wurtzite-stannite Cu2MgSiSe4 (+1% uniaxial strain along [010]) was studied in HSE06, where its calculated smallest direct gap equals 2.133 eV.